Computed values

| Crystal | Space group | System | Method | Remark | Electron effective mass m* [mₑ] |
|---|---|---|---|---|---|
| InAlScYN4 | Cm, No. 8 | +2.4% uniaxial strain along [001] | r2SCAN meta-GGA | - | 0.46 |
| ordered AlP0.75As0.25 | Cm, No. 8 | - | PBE+D3(BJ) | doubtful | 0.32 |
| HfSiC2 | P6_3mc, No. 186 | -0.8% biaxial strain in the (0001) plane | optB88-vdW | - | 0.31 |
| Ga2InN3 | P6_3mc, No. 186 | -1.5% biaxial strain in the (0001) plane | DFT (PBE) | - | 0.08 |
| YTaO4 | Cmmm | - | WC | doubtful | 0.85 |
| Al2Mg3N4 | C2/c, No. 15 | - | GLLB-SC | - | 0.30 |
| Al6P5As | P3m1, No. 156 | at 3 GPa | PBEsol+D3 | - | 0.31 |
| In2GaAl3N6 | Cm | +1.5% shear strain between [100] and [010] | DFT (PBEsol) | - | 0.20 |
| Zr2BiKO6 | Pmm2, No. 25 | +2.4% uniaxial strain along [010] | DFT (PBE) | doubtful | 1.33 |
| TiHfSr2O6 | Amm2, No. 38 | - | DFT (PBE) | doubtful | 2.92 |
| Cs2PbSnI6 | P4/mmm | - | DFT (PBE) | - | 0.12 |
| LaLiSb2O7 | I-4m2, No. 119 | -4.5% biaxial strain in the (001) plane | DFT (PBEsol) | - | 0.27 |
| TiLa2SnO6 | R-3, No. 148 | - | PBE+U | doubtful | 2.77 |
| ordered Cd0.2Zn0.8Se | I-4m2, No. 119 | +2.4% biaxial strain in the (001) plane | DFT (PBE) | - | 0.08 |
| MnCdGeO4 | Imma, No. 74 | - | DFT (PBEsol) | doubtful: the gap is so narrow that the bands may be inverted | 0.21 |
| SnHfGeSi3N8 | Pm, No. 6 | at 4.5 GPa | DFT (PBE) | - | 0.42 |
| Pb2ScTaO6 | P4/mmm | - | GLLB-SC | doubtful | 0.59 |
| Ga2InScO6 | R3, No. 146 | -1.5% biaxial strain in the (0001) plane | DFT (PBEsol) | - | 0.30 |
| CSi5N8 | I-4, No. 82 | -1.5% uniaxial strain along [001], other dimensions held | DFT-LDA | - | 0.54 |
| WSSe | P-6m2, No. 187 | -2% biaxial strain in the (0001) plane | GFN1-xTB (tight binding) | - | 0.56 |
| FeAsS | P21/c | -3% biaxial strain in the (100) plane | optB88-vdW | - | 2.29 |
| Cd2ZnSeTe2 | Imm2 | +3% biaxial strain in the (100) plane, other dimensions held | DFT-LDA | doubtful: the gap is so narrow that the bands may be inverted | 0.04 |
| Sc2GeSiO7 | Cm, No. 8 | -0.8% biaxial strain in the (001) plane | DFT (PBEsol) | - | 2.31 |
| MgCd2S3 | P3m1, No. 156 | +3.6% biaxial strain in the (0001) plane | GLLB-SC | - | 0.21 |